Ni3Sb (space group P63/mmc), +1.5% biaxial strain in the (0001) plane by PET-OMAD-S (machine-learned potential) → energy difference ΔE with respect to the unstrained lattice 4.500 meV/atom, ⟨σ_∥⟩ (tension positive) 3.714 GPa
ordered Ga₀.₅Al₀.₅P (space group #6), Pm order with 56% unlike pairs by GGA-PBEsol → relative energy taking the Pm atomic ordering with 44% unlike-species pairs as zero 0.554 meV/atom
Ge2 Pt1 (space group #64) by GGA-PBEsol → DOS within ~0.4 eV of E_F 0.313 states/eV per atom
Ge1 Ni3 Pt3 Si2 (space group #119), +0.75% biaxial strain in the (001) plane by GGA-PBEsol → out-of-plane strain ε_⊥ for the (001) orientation -0.963 %